Simulation summary

Compound	Space group	Functional	Lowest zone-center optical phonon frequency (negative if imaginary) [cm⁻¹]
KLiSn4Cl10	I422, #97	MACE-MPA-0 (machine-learned potential)	-164.0